Crystal & Symmetry & Theory & Magnetic moment per atom [μB per atom] \\
\hline
CsPZn & P-6m2 & r2SCAN+rVV10 & 0.00 \\
SbOI & Pnma & r2SCAN+rVV10 & 0.00 \\
Al2GaIr4Mg & P4/mmm & r2SCAN meta-GGA & 0.00 \\
B4Ge3Li4O16Ti & P2 & r2SCAN meta-GGA & 0.00 \\